{"formula": "4H-SiC", "case": "pair made of Si on the C site and Si on the C site, 4H polytype, charge 0, Cs symmetry, local vibrational mode: the 4th highest of 5, in a phonon gap", "xc": "r2SCAN", "KE(defect Si)/KE(mode)": 0.21, "fraction of the mode's kinetic energy on a nearby Si atom (larger contribution of 2 such atoms)": 0.14, "fraction of the mode's kinetic energy on one Si atom 2.15 Å from the defect Si atom": 0.13, "fraction of the mode's kinetic energy on one Si atom 2.14 Å from the defect Si (larger fraction of 2 such atoms)": 0.09, "squared amplitude of the normalized mass-weighted eigenvector on a nearby Si atom (smaller value of 2 such atoms)": 0.09, "mode KE fraction on a Si neighbor at 2.14 Å from the defect Si (lower value of 2 such neighbors)": 0.07}
{"formula": "clean Ta(110)", "case": "N atom (in H3N2; bonded to 2 H and N, and to Ta of the surface) of the adsorbed product of the step N2H4 → NHNH2* + H* (N2H4 dissociates at a bond to H), surface coverage 0.81 nm⁻²", "xc": "RPBE ΔSCF on r2SCAN+rVV10 geometries", "remark": "not checked against measurements; the product may have lower forms", "N 1s binding energy shift with respect to N bound to 2 H and another N in gaseous N2H4 (adsorbate-free surface's work function added) [eV]": -0.81}
{"formula": "interstitial H near the interface of amorphous Al2O3 on amorphous SiO2", "case": "2.6 Å into the amorphous Al2O3 from interface 1, bonded to 1 O at charge +1, bonded to 2 Al at charge -1", "xc": "HISS", "remark": "one site in one model; a metastable level in HSE06; includes a wider rearrangement of the stack; the H stays a proton, with its electrons on the stack's own atoms; its depth differs with its charge; the same calculation in HSE06 missed its lab check", "ε(0/-1) − E_VBM, a-Al2O3 [eV]": 3.03}
{"formula": "the reaction CHCCHCCF2* → CCCHCCF2* + H* on Al/Cu-terminated θ-CuAl2(101)", "xc": "rev-vdW-DF2", "remark": "the surface itself rearranges", "stretched C-H bond length in the TS geometry (bond breaking) [Å]": 1.70, "imaginary frequency of the transition state (magnitude, rigid slab) [cm^-1]": 695, "Q_ads^TS (Bader, net) [e]": -2.86, "ZPE correction to Ea,fwd [eV]": -0.16}
{"formula": "Hf interstitial in a-Ta4N", "case": "inserted into the largest voids, then relaxed, average over sites", "xc": "r2SCAN", "remark": "a learned potential made the glass", "Bader charge of Hf at the saddle point of the lowest-barrier hop [e]": 1.07, "volume enclosed by the zero-flux surfaces around Hf at the lowest-barrier hop's saddle point [Å^3]": 15.5, "Hf magmom at the transition state of the easiest hop [μB]": 0, "first-neighbor distance of Hf at the saddle of the hop with the lowest activation energy [Å]": 2.23}
{"formula": "amorphous indium-gallium oxide (1:5 In:Ga)", "case": "Ga atom (neighbours O at 1.86, 1.91, 1.93 and 1.98 Å; H at 1.80 Å; nearest metal Ga at 2.74 Å; 1.8 Å from the defect) at an O vacancy holding two H (charge +2; as one H on metal and a hydroxyl; the missing O was bonded to 1 In and 2 Ga; nearest metals Ga at 1.8 Å, Ga at 1.9 Å, In at 2.3 Å, Ga at 3.1 Å and Ga at 3.3 Å)", "xc": "r2SCAN", "remark": "such values missed their lab check; a learned potential made the glass", "C_Q (e²qQ/h) of ⁷¹Ga [MHz]": 21.7, "η (EFG)": 0.16}
{"formula": "overall reaction Ti(C6H6)2 (g) + 2SiHCl3 (g) + 20H2 (g) → TiSi2 (s) + 12CH4 (g) + 6HCl (g)", "xc": "RPBE//rev-vdW-DF2", "remark": "this method missed its lab check, putting depositions too far uphill", "ZPE-uncorrected reaction energy (electronic energies only) [eV]": -11.73, "ΔG_rxn (200 °C, each gas at 1 bar) [eV]": -7.00, "ΔG_rxn (300 °C, each gas at 1 bar) [eV]": -6.58, "ΔG_rxn (400 °C, each gas at 1 bar) [eV]": -6.11}
{"formula": "cubic Sc2O3", "sg": "Ia-3", "case": "vacancy of Sc, on the Sc site with 6 O neighbours at a mean 2.12 Å, net spin 1 μB at charge 0 and 0 μB at charge -1", "xc": "HISS", "remark": "one charge is never the lowest (negative U); such values missed their lab check", "relaxation energy in charge state 0, from the equilibrium geometry of charge state -1 [eV]": 1.67, "Huang–Rhys factor in charge state 0, starting from the geometry of charge state -1": 30, "effective vibrational quantum ħΩ at charge 0 along the generalized coordinate Q between charge states 0 and -1 [meV]": 52, "relaxation energy in charge state -1, from the equilibrium geometry of charge state 0 [eV]": 1.70, "Huang–Rhys factor in charge state -1, starting from the geometry of charge state 0": 32, "effective vibrational quantum ħΩ at charge -1 along the generalized coordinate Q between charge states 0 and -1 [meV]": 50}
{"formula": "F_O defect in a-In-Ga-Zn-O with a cation ratio of In:Ga:Zn = 2:2:1", "case": "site-averaged value", "xc": "DD-PBE0", "remark": "a learned potential made the glass; not checked against measurements; a lower hop is often missed; one hop doesn't show how mobile it is", "minimum single-hop activation energy for F migration, q = +1 [eV]": 1.69}
{"formula": "bare AlN(10-10)", "case": "reacted Ta(NMe2)5 (split into C8H24N4Ta (on Al and N) and C2H6N (on Al)), coverage 0.59 per nm²", "xc": "r2SCAN on r2SCAN+rVV10 geometries", "remark": "other products may be lower", "vacuum level with the adsorbate relative to that of the adsorbate-free surface [eV]": -1.61}
{"formula": "bilayer of GaSe-type GaInSe2 (Se-Ga-In-Se from the bottom) in AbbA CbbC stacking", "case": "site order: bottom to top, uppercase = anion", "xc": "optB86b-vdW", "remark": "not checked against measurements", "Ev vs. top-surface vacuum level [eV]": -5.921, "EC − E_vac,top [eV]": -4.942}
{"formula": "amorphous In-Ga-Zn oxide (In:Ga:Zn = 3:2:1)", "case": "O atom (bonded to 3 In and 1 Ga at 1.83 to 2.57 Å), defect-free, quenched sample 8", "xc": "HSE06 on r2SCAN geometries", "remark": "such values missed their lab check; a learned potential made the glass; the sign means little, as η is near 1", "¹⁷O quadrupole coupling C_Q (eQV_zz/h) [MHz]": 2.08}
{"formula": "a single Bi adatom on Hf(0001)", "xc": "PBEsol", "distance to the closest Hf atom at the transition state for the easiest surface hop [Å]": 2.91, "elevation above the unadsorbed surface's outermost atom at the activated state of the easiest hop [Å]": 2.28, "abs(μ_spin) on the adatom (Hirshfeld, easiest-hop saddle) [μB]": 0.00}
{"formula": "BN", "sg": "F-43m", "case": "Zn dopant on a B site, M_tot = 1 μ_B at q = 0, M_tot = 0 μ_B at q = -1", "xc": "HISS", "remark": "such barriers missed their lab check, and real ones can be far lower", "hole capture barrier from Marcus theory (initial charge state -1) [eV]": 0.18}
{"formula": "thermal ALD of NiAl on Al-terminated NiAl(100) from Ni(dmap)2, then Al(CH3CH(CH2)CH3)3", "case": "doses: 10 Pa for 2 s then 100 Pa for 10 s, with 5 s purges, dmap: 1-dimethylamino-2-propoxide", "xc": "a mean-field microkinetic model on optB88-vdW//rev-vdW-DF2 (worse than guessing on published processes)", "remark": "this model missed its lab check; growth from the precursor alone may be false; the precursor already loosens a ligand as it lands; the model has no sink for the precursor's carbon, so any that stays limits growth; saturation is unsure, as dense layers rebuild the surface; unlimited, CVD-like growth from an endless supply of gas, off the film's composition, with solid Al2O3 favoured; the co-reactant alone keeps depositing its own metal; not yet steady", "net GPC (Al, 400 °C) [atoms/nm²]": 170, "net GPC (Ni, 400 °C) [atoms/nm²]": 28000}
{"formula": "amorphous Ga2O3", "case": "Ga atom (bonded to 4 O; 3.37 Å from the defect) at interstitial H (charge +1; as a hydroxyl; nearest metals Ga at 2.4 Å, Ga at 2.4 Å, Ga at 2.6 Å, Ga at 2.7 Å and Ga at 3.4 Å)", "xc": "HSE06 on r2SCAN geometries", "remark": "such values missed their lab check; a learned potential made the glass", "C_Q (e²qQ/h) of ⁷¹Ga [MHz]": 21.6}
{"formula": "seventh transition state in the aqueous cleavage of the Si-N bond of Si(OSiH3)2(NH2)-NHSiH3 (a cluster model of silicon oxynitride) by HF with H3PO4", "case": "3 further explicit waters, etchant at 1 mol/L, its parts already together, associative path; at this point: Si-N breaks", "xc": "ωB97M-V/SMD//B3LYP-D4", "Wiberg bond order between the central Si and the leaving N": 0.09, "partial charge on the central Si from IAO population analysis [e]": 1.87, "IAO charge q(N) of the leaving atom [e]": -1.00}
{"formula": "Ru", "sg": "P6_3/mmc", "case": "solute element Mn at the (0001)-oriented free surface, A step (close-packed, square microfacet) of the unreconstructed stepped (01-19) surface, 10.5 Å mean terrace width, A/B steps alternating, 1 Mn every 8.1 Å along the step", "xc": "PBEsol", "remark": "the same calculation in r2SCAN+rVV10 missed its lab check", "energy gain on moving from the preferred terrace site to the preferred step site (positive if more stable at the step) [eV]": 0.24, "change in step line energy upon Mn segregation from the terrace to the step edge [meV/Å]": -30, "log₁₀(θ_step/θ_terrace) for the most favorable step and terrace sites in the dilute Boltzmann limit at 25 °C": 4.0, "log₁₀(θ_step/θ_terrace) for the most favorable step and terrace sites in the dilute Boltzmann limit at 200 °C": 2.5, "log₁₀(θ_step/θ_terrace) for the most favorable step and terrace sites in the dilute Boltzmann limit at 400 °C": 1.8}
{"formula": "W2C", "sg": "P-31m", "case": "Ir migration by the vacancy mechanism, on W's site, paired with a vacancy of W", "xc": "RPBE on r2SCAN geometries", "remark": "the same calculation in r2SCAN missed its lab check", "activation energy for diffusion with a frozen-in vacancy concentration [eV]": 2.47}
{"formula": "monoclinic HfO2", "sg": "P2_1/c", "case": "pair made of a Ca dopant on a Hf site and a Ti dopant on a Hf site, charge -1, spin 1/2, about C1 symmetry, nucleus: O with 3 Hf at 2.05 to 2.13 Å, 2.73 Å from the atom with the most spin", "xc": "DD-PBE0 on HSE06 geometries", "remark": "this charge is never the stable one", "isotropic part of the ¹⁷O hyperfine tensor [MHz]": -3.94, "anisotropic part b of the ¹⁷O hyperfine interaction (A∥ = a_iso + 2b) [MHz]": -3.66, "Voronoi atomic spin population ρ [electrons]": 0.020}
{"formula": "Si–O bond scission in Si(OH)2F-OSi(OH)3, a molecular model of SiO2, via acidic hydrolysis with H3O⁺ in water", "case": "with 6 extra explicit water molecules and 1 M etchant, via an associative route", "xc": "LC-ωPBE-D3(BJ)/SMD//B3LYP-D4", "remark": "this method missed its lab check; probably too high, as the hydronium must stay beside the bond", "activation free energy at 25 °C (largest rise from the reactants or any earlier minimum) [kJ/mol]": 63.2, "log10(k_Eyring/s⁻¹) per bond at 25 °C with 1 mol/L etchant": 1.7}
{"formula": "Al2Pt", "sg": "Fm-3m", "case": "free-standing [100] NW (diameter 0.94 nm), modeled as a periodic Al16Pt8 cell of 24 atoms", "xc": "r2SCAN", "average bond length change upon relaxation from the ideal cut [%]": -2.1, "largest center-to-center distance between atoms across the nanowire [Å]": 8.6}
{"formula": "isolated Ni adatom on Pt(111) at an A step (square microfacet)", "xc": "transition-state theory on RPBE with PBEsol's prefactor", "remark": "the same calculation in r2SCAN+rVV10 missed its lab check on barriers; the prefactor is assumed, and may be tenfold off", "step-edge exchange rate per path for adatom descent at 25 °C [s⁻¹]": 1e+06, "step-edge exchange rate per path for adatom descent at 100 °C [s⁻¹]": 2.1e+07, "step-edge exchange rate per path for adatom descent at 250 °C [s⁻¹]": 6.2e+08, "step-edge exchange rate per path for adatom descent at 400 °C [s⁻¹]": 4.1e+09}
{"formula": "2H-MoSe2 (space group P63/mmc) with Te replacing 2.08% of the Se atoms (6.7×10²⁰ cm⁻³)", "case": "neutral dopants periodically arranged in the layered bulk, cell fixed to the undoped r2SCAN+rVV10 one, spin-orbit interaction omitted", "xc": "TASK on r2SCAN+rVV10 geometries", "remark": "not checked against measurements", "electron–dopant scattering potential (rms matrix element × cell volume) for states 0.63 Å⁻¹ apart and 0.01 eV from the band edge [eV Å³]": 5}
{"formula": "ZnO", "case": "pair made of a Na dopant on a Zn site and an O-site vacancy, charge +1, C1 but nearly Cs symmetry, atom: the defect's Na, with 3 O as neighbours", "xc": "PBEsol at r2SCAN's lattice", "ωE (stiffest axis, all other atoms clamped) [cm^-1]": 270}
{"formula": "clean W(110)", "case": "Br atom (bonded to 3 W of the surface; one of 2 alike) of reacted TiBr4 (split into Br2Ti (on W) and 2 × Br (on W)), surface coverage 0.88 nm⁻²", "xc": "r2SCAN on r2SCAN+rVV10 geometries", "remark": "other products may be lower", "Bader charge on Br in the ground state [e]": -0.56, "q_Bader(Br) with the core hole (hole charge included) [e]": -0.09, "Bader electron gain ΔN of the adsorbate in response to core ionization (overestimates the transferred charge)": 0.61}
{"formula": "MoO2Br2* → MoOBr2* + O* on Mo(321) precovered with 10.8 O/nm²", "case": "lateral cell area: 1.11 nm²", "xc": "harmonic transition-state theory on rev-vdW-DF2", "remark": "this method missed its lab check on clean surfaces' barriers; the barrier may be too high, as the path starts above the reactants' lowest state; the saddle has no imaginary mode on a rigid slab; the surface itself rearranges; the layer rearranges into a higher form than its reference, and a lower one may exist; may be too fast, as any rise to the separated fragments isn't counted", "log10 of the reactive sticking coefficient at 300 °C, neglecting site blocking by the layer": 0.0}
{"formula": "a-SiO2 terminated by OH at an areal density of 4.1 nm⁻²", "case": "band of the wag of CH2 bonded to C and Si (one mode per cell) at the reacting site after the step O-H* + O-Si(nPr)Cl2* → (O)2Si(nPr)Cl* + HCl (earlier: Si(nPr)Cl3 binds at O-H and loses Cl as HCl), A_cell = 1.5 nm²", "xc": "PBEsol", "remark": "not checked against measurements; one small patch, and a learned potential made the glass; the product may have lower forms", "integrated IR absorption intensity per cell, polarised along the surface normal [km/mol]": 11}
{"formula": "GaAs(110), with one OH on each top Ga and one H on each top As", "case": "band of the O-H stretch of OH bonded to Ga (2 modes per cell) at the reacting site after the step O-H* + MoO2Cl2 → O-MoO2Cl* + HCl, 1.4 nm² cell", "xc": "PBEsol", "remark": "not checked against measurements; the product may have lower forms; rough, from few k-points", "IR intensity per cell summed over both in-plane directions [km/mol]": 16}
{"formula": "monoclinic ZrO2", "sg": "P2_1/c", "case": "pair made of a Cl dopant on an O site and a Mg dopant on a Zr site, charge 0, spin 1/2, on the O site with 3 Zr at a mean 2.09 Å, about C1 symmetry, nucleus: Zr with 6 O at 2.05 to 2.25 Å and 1 Cl at 2.67 Å, 5.1 Å from the atom with the most spin", "xc": "PBEsol on HSE06 geometries", "remark": "this charge is never the stable one; the isotropic part is numerically unsure by about 3 MHz; the isotropic part lacks core polarization", "isotropic component of the ⁹¹Zr hyperfine tensor [MHz]": -1.14}
{"formula": "ZrF* → Zr* + F* on the Si-terminated ZrSi2(021) surface (c < a < b setting)", "xc": "RPBE//rev-vdW-DF2", "forward activation barrier from the adsorbed reactant [eV]": 1.78}
{"formula": "Al7BN8", "sg": "Cm", "case": "Ru in an interstitial position, chemically ordered alloy", "xc": "DD-RSH-CAM", "remark": "a lower state may be missing; less sure for a partly filled d or f shell; this method missed its lab check", "ε(+4/+3) − Ev [eV]": 0.47, "Ec − ε(+4/+3) [eV]": 5.42, "ε(+3/+2) − Ev [eV]": 1.31, "Ec − ε(+3/+2) [eV]": 4.59, "ε(+2/0) − Ev [eV]": 2.80, "Ec − ε(+2/0) [eV]": 3.10}